crystal & theory & calculated band gap [eV] & experimental value \\
\hline
spinel ZnCr$_{2}$Se$_{4}$ & r2SCANh & 1.28 & optical gap 1.3 eV (spinel, 298 K) \\